DFT results

a free-standing (100) film of 8 cation layers cut from tetragonal (P42/nmc) HfO2, indexed on a 3.6 × 3.6 × 5.2 Å cell, with 1 × (O replaced by NH) on each face per 37 Å² cell by r2SCAN on r2SCAN+rVV10 geometries (remark: not checked against measurements; it may have no barrier to the lower form; rough, as the bare film leaves this phase; only metastable) => formation energy per NH replacing one O of the pristine slab, using NH3 and producing H2O (negative if favorable) 1.774 eV
free-standing (101) slab of polar orthorhombic (Pca21) ZrO2 with 4 cation layers, polar axis c, with 1 × (F⁻ added on the positive face and O replaced by F on the negative face) per 37 Å² cell by r2SCAN+rVV10 (remark: not checked against measurements; the bare film is only metastable) => formation energy per surface charge pair from the bare film and HF, with H2O as byproduct (negative values are favorable) -3.484 eV, Δ(E_vac − E_VBM) relative to the bare film (bulk VBM, mean of the two faces) 1.17 eV
free-standing (001) slab of polar orthorhombic (Pca21) Hf0.5Zr0.5O2 with 8 cation layers, polar axis c, Hf and Zr in alternate planes, 1×2 cell, with 1 × (O²⁻ added on the positive face and O²⁻ taken off on the negative face) per 53 Å² cell by PBEsol on r2SCAN+rVV10 geometries (remark: not checked against measurements; rough, as the bare film leaves this phase) => total-energy difference from the pristine slab per charge pair introduced at the surfaces (negative = stabilizing) 2.897 eV